formula	system	functional	remark	hop length d over the migration barrier [angstrom]	max. net displacement of a matrix atom in the diffusion jump [angstrom]	E_TS − E(shallower site) for that single hop at coarser settings [eV]	single-hop migration barrier from the deeper site (coarser settings) [eV]
fluorosilicate glass (SiOF) with 7% F (modelled as Si36F8O68)	one Ne atom, at one cell's bottleneck, in a ring of 8 Si and 8 O atoms, centred 1.78 Å from the nearest atom of the undisturbed glass, closest contact Ne to F 2.37 Å	r²SCAN+rVV10	the glass is a bond-switching model; the top is approximate, as no saddle converged	4.4	0.5	0.16	0.44
porous organosilicate glass (SiCOH) with two methyl groups to three Si (modelled as Si27C18O45H54)	one H2O molecule, at one cell's bottleneck, centred 2.4 Å from the nearest atom of the undisturbed glass, closest contact H to H 2.32 Å	r²SCAN+rVV10	the glass is a bond-switching model; one of the path's saddles is unconfirmed, so the barrier may be too low; a lower path may be missing	1.3	0.4	0.01	0.05
Al2SiO5 (amorphous)	one N2 molecule, at one cell's bottleneck, in a ring of 4 Al, 2 Si and 6 O atoms, centred 1.57 Å from the nearest atom of the undisturbed glass, closest contact N to O 2.40 Å	r²SCAN+rVV10	a learned potential made the glass; bonds of the glass change; a lower path may be missing	4.7	0.3	1.14	2.61
glassy phosphosilicate network of composition Si32P4O74 with 0.125 P atoms per Si	one CO2 molecule, at one cell's bottleneck, in a ring of 8 Si, 2 P and 10 O atoms, centred 2.21 Å from the nearest atom of the undisturbed glass, closest contact C to O 2.60 Å	r²SCAN+rVV10	the glass is a bond-switching model	5.4	1.2	0.10	0.88
a-SiOCN (11 at.% H, Si40O40N18C10H14 supercell)	one Ar atom, at one cell's bottleneck, in a ring of 11 Si, 2 C, 2 N and 7 O atoms, centred 2.28 Å from the nearest atom of the undisturbed glass, closest contact Ar to H 2.42 Å	r²SCAN+rVV10	the glass is a bond-switching model	7.5	0.0	0.52	0.54
amorphous organosilica (SiCOH) with a quarter of its siloxane linkages replaced by Si-CH2-Si (represented by Si32C16O48H32)	one NH3 molecule, at one cell's bottleneck, in a ring of 9 Si, 3 C and 6 O atoms, centred 2.07 Å from the nearest atom of the undisturbed glass, closest contact H to O 1.94 Å	r²SCAN+rVV10	the glass is a bond-switching model	3.7	1.5	0.32	0.61
amorphous SiN:H network in which H makes up 20% of the atoms (Si44N62H26 cell)	one CO molecule, at one cell's bottleneck, in a ring of 6 Si and 6 N atoms, centred 0.84 Å from the nearest atom of the undisturbed glass, closest contact C to H 1.89 Å	r²SCAN+rVV10	the glass is a bond-switching model; for the intact gas, which may also react with the glass	6.7	0.9	1.23	3.34
amorphous InGaZnO4	one He atom, at one cell's bottleneck, in a ring of 2 Ga, 2 Zn and 4 O atoms, centred 1.26 Å from the nearest atom of the undisturbed glass, closest contact He to O 2.07 Å	r²SCAN+rVV10	a learned potential made the glass; bonds of the glass change; the energy may include a settling of the glass	3.3	0.2	0.34	1.09
amorphous SiO2	one HF molecule, at one cell's bottleneck, in a ring of 10 Si and 10 O atoms, centred 2.34 Å from the nearest atom of the undisturbed glass, closest contact H to O 1.68 Å	r²SCAN+rVV10	a learned potential made the glass	4.9	0.4	0.37	0.48
Si3N4 (amorphous)	one Kr atom, at one cell's bottleneck, in a ring of 6 Si and 6 N atoms, centred 1.71 Å from the nearest atom of the undisturbed glass, closest contact Kr to N 2.45 Å	r²SCAN+rVV10	a learned potential made the glass; bonds of the glass change	6.1	0.5	2.69	4.74
SiO2 glass with six Si atoms per OH group (represented by Si36O75H6)	one HF molecule, at one cell's bottleneck, in a ring of 9 Si and 9 O atoms, centred 2.14 Å from the nearest atom of the undisturbed glass, closest contact H to O 1.54 Å	r²SCAN+rVV10	the glass is a bond-switching model	2.9	1.8	0.24	0.66
a-BN (sp²)	one Kr atom, at one cell's bottleneck, in a ring of 6 B and 6 N atoms, centred 1.77 Å from the nearest atom of the undisturbed glass, closest contact Kr to B 2.45 Å	r²SCAN+rVV10	the glass is a bond-switching model	4.5	0.6	1.19	6.01
ZrO2 (amorphous)	one N2 molecule, at one cell's bottleneck, in a ring of 5 Zr and 5 O atoms, centred 1.2 Å from the nearest atom of the undisturbed glass, closest contact N to O 2.21 Å	r²SCAN+rVV10	a learned potential made the glass; bonds of the glass change; for the intact gas, which may also react with the glass	4.8	2.0	0.73	3.44
a-C:H with a hydrogen content of 36 at.% (simulation cell C96H54)	one NH3 molecule, at one cell's bottleneck, centred 1.77 Å from the nearest atom of the undisturbed glass, closest contact H to H 1.65 Å	r²SCAN+rVV10	the glass is a bond-switching model; for the intact gas, which may also react with the glass	4.3	0.4	1.08	1.10
hydrogenated amorphous silicon carbonitride (SiCN:H) with 39% H (modelled as Si36N22C28H54)	one H2 molecule, at one cell's bottleneck, centred 1.96 Å from the nearest atom of the undisturbed glass, closest contact H to H 1.84 Å	r²SCAN+rVV10	the glass is a bond-switching model	4.2	0.2	0.13	0.19
hydrogenated amorphous silicon, with 10% H (modelled as H12Si108)	one Ar atom, at one cell's bottleneck, in a ring of 11 Si atoms, centred 0.77 Å from the nearest atom of the undisturbed glass, closest contact Ar to H 2.27 Å	r²SCAN+rVV10	a learned potential made the glass	6.4	2.1	1.06	2.44
HfSiO4 (amorphous)	one Ar atom, at one cell's bottleneck, in a ring of 3 Hf, 2 Si and 5 O atoms, centred 2.04 Å from the nearest atom of the undisturbed glass, closest contact Ar to O 2.58 Å	r²SCAN+rVV10	a learned potential made the glass	5.3	0.3	1.24	2.07
Si4O5N2 (amorphous)	one NO molecule, at one cell's bottleneck, in a ring of 8 Si, 3 N and 5 O atoms, centred 1.97 Å from the nearest atom of the undisturbed glass, closest contact O to O 2.41 Å	r²SCAN+rVV10	a learned potential made the glass; the search can miss sites where the gas takes an electron or reacts	3.6	0.6	0.19	0.89
Si2N2O (amorphous)	one Ar atom, at one cell's bottleneck, in a ring of 6 Si, 5 N and 1 O atoms, centred 1.56 Å from the nearest atom of the undisturbed glass, closest contact Ar to O 2.23 Å	r²SCAN+rVV10	a learned potential made the glass	5.8	0.5	1.97	5.87
Si22C22O33H66 model of organosilicate glass (SiCOH) with a methyl-to-silicon ratio of 1	one NH3 molecule, at one cell's bottleneck, centred 1.51 Å from the nearest atom of the undisturbed glass, closest contact H to H 2.10 Å	r²SCAN+rVV10	the glass is a bond-switching model; one of the path's saddles is unconfirmed, so the barrier may be too low	3.2	1.7	0.20	0.21
amorphous Nb2O5	one Ne atom, at one cell's bottleneck, in a ring of 5 Nb and 5 O atoms, centred 2.13 Å from the nearest atom of the undisturbed glass, closest contact Ne to O 2.33 Å	r²SCAN+rVV10	a learned potential made the glass	7.4	0.1	0.67	0.75
Si40C44H60 model of a-SiC:H at 42 at% H	one H2 molecule, at one cell's bottleneck, in a ring of 9 Si and 9 C atoms, centred 1.65 Å from the nearest atom of the undisturbed glass, closest contact H to H 1.85 Å	r²SCAN+rVV10	the glass is a bond-switching model	4.8	1.7	0.64	0.93
borophosphosilicate glass with three B and two P to 14 Si (modelled as Si28B6P4O75)	one NH3 molecule, at one cell's bottleneck, in a ring of 7 Si, 1 B, 1 P and 9 O atoms, centred 2.09 Å from the nearest atom of the undisturbed glass, closest contact H to O 2.24 Å	r²SCAN+rVV10	the glass is a bond-switching model; a lower path may be missing	4.1	0.3	0.32	0.77
amorphous silicon oxycarbide with 9% C and no H (modelled as Si42C10O64)	one Ar atom, at one cell's bottleneck, in a ring of 7 Si and 7 O atoms, centred 2.26 Å from the nearest atom of the undisturbed glass, closest contact Ar to O 2.60 Å	r²SCAN+rVV10	the glass is a bond-switching model	7.5	0.2	1.02	1.27